r2SCAN+rVV10 gives the KSiF₅(010) surface [Cm] a surface energy σ of 0.2 J/m2.
DFT (r2SCAN) predicts that LiMgCuAl [Cm] has a formation energy of -0.1 eV/atom.
r2SCAN+rVV10 gives Cd3S2Cl2 [I213] a shallow-donor binding energy in the hydrogenic effective-mass approximation of 29.3 meV, a donor Bohr radius of 19.7 Å and a total (electronic + ionic) dielectric constant ε0 for screening of a point charge of 12.8.
r2SCAN+rVV10 gives the WMoS₄(100) surface [Pmma] (against: TiO2) a semilocal IP of 5.40 eV and a χ (semilocal DFT) of 4.44 eV.
DFT-PBEsol predicts that TiTa₆MoP₈ [Cmm2] has a bulk modulus K of 213 GPa.
r2SCAN+U, scaled to measurement predicts that Mg4B6O13 [I-43m] has a Mn²⁺ luminescence energy from r2SCAN+U of 2.32 eV.
r2SCAN+rVV10 gives the K₂TiS₃(111) surface [Cmcm] a surface energy σ of 0.3 J/m2.
DFT-PBEsol gives ReOs₃ [P6₃/mmc] a shear modulus G of 274 GPa and a Young's modulus of 677 GPa.
r2SCAN+rVV10 predicts that Sb₇Te [R3m] has a formation energy of 0.0 eV/atom.
DFT (r2SCAN) gives HfTa₂C₂ [P6₃mc] (without spin polarization) an atomic volume of 13 Å^3/atom.
DFT (r2SCAN) gives the Na₄AgAsSe(101) surface [Imma] (remark: perhaps lowered by a distortion) a surface energy σ of 0.4 J/m2.
DFT (r2SCAN) gives the La₆GaTe₅(011̄2) surface [P3̄m1] (remark: on the second side of (01−12), next to La) a DFT-r2SCAN energy of side-by-side H₂ dissociation products of -1.89 eV.
DFT (r2SCAN) predicts that Ca₅LaGe₃ [Imm2] has a shear modulus G of 24 GPa and a Young's modulus of 60 GPa.
NEVPT2 predicts that ScSbF₈ [C2/m] has a vertical excitation energy to the ⁴T2 state of Cr(III) of 1.76 eV and a Cr(III) ⁴T1(F) vertical excitation energy of 2.77 eV.
DFT (r2SCAN) predicts that KZnZrF7 [Cmcm] has a formation energy of -3.5 eV/atom.
hybrid DFT (HSE06) gives Ba₅As₃O [I4/mcm] a calculated minimum vertical gap between the valence and conduction bands of 0.84 eV.
r2SCAN+U ΔSCF gives Sr₃Lu(BO₃)₃ [R3̄] (site: Lu2) a Ce³⁺ Stokes shift of 0.29 eV.
DFT (r2SCAN) predicts that the TaNbAuN(001) surface [Cmcm] has a WF of 4.0 eV.
DFT (r2SCAN) predicts that the RbNb₃Mo₂O₁₄(0001) surface [P3̄m1] has an IP of 6.5 eV.
DFT (r2SCAN) predicts that a Vac_Pt× center in Ni₃Pt₂ [P1̄] has a net moment change per monovacancy (ΔM_vac) of -0.42 μB.
r2SCAN+U gives FeTi₃TaO₁₀ [C2/m] a shear modulus G of 59 GPa and a Young's modulus of 160 GPa.
DFT (r2SCAN) predicts that NiPt₃ [P4/mmm] has an atomic volume of 14 Å^3/atom.
DFT (r2SCAN) gives the (211) surface of ScNi3Cu2 [P213] a surface energy σ of 2.1 J/m2.
DFT (r2SCAN) gives KIr₂HgPb₅ [I4/mcm] a crystallographic density Dx of 10.57 g/cm^3, a decomposition energy (negative if stable) of 104 meV atom⁻¹, a cohesive energy per atom of 3.30 eV/atom and a total DOS at the Fermi energy of 0.43 per eV per atom.
DFT (r2SCAN) gives the NiCuZn₂(111) surface [P4/mmm] (remark: on (111), next to Cu and Ni) a DFT-r2SCAN energy of side-by-side H₂ dissociation products of -0.76 eV.
DFT (r2SCAN) gives Hf3Pb2CN [R3m] an atomic volume of 19 Å^3/atom.
r2SCAN+rVV10 gives Sr₇PbO₈ [Fm3̄m] a crystallographic density Dx of 5.78 g/cm^3, a decomposition energy (negative if stable) of 11 meV atom⁻¹ and a cohesive energy per atom of 5.28 eV/atom.
DFT (r2SCAN) predicts that Zr₃Al₂O [P4₁32] has a γ (most stable face and termination) of 1.67 J/m2 and a work function of the most stable termination of the lowest-energy surface of 4.08 eV.
DFT (r2SCAN) gives the Pt₂B(111) surface [Pnnm] a surface energy σ of 1.6 J/m2.
DFT (r2SCAN) predicts that BaIr2GeSi [P4/nmm] has a bulk modulus K of 81 GPa.
r2SCAN+rVV10 gives the CuCrP₂S₆(001) surface [P2₁/c] a surface energy σ of 0.2 J/m2.
DFT (r2SCAN) predicts that the CaHf₄CN₄(0001) surface [R3̄m] (remark: on (0001), N next to Ca, H to Ca and N) has a NH₃ dissociation barrier relative to the adsorbed molecule at the r2SCAN level of 0.75 eV and a TS energy for NH₃ bond scission calculated with the r2SCAN meta-GGA of -0.26 eV.